First-principles data

1. TaNbMoP3 (R3, no. 146): PET-OMAD-S (machine-learned potential) bulk modulus 195 GPa
2. GaSeI (C2/m, no. 12): vdW-DF3-opt1 hole effective mass (harmonic mean over directions) 0.449 m_e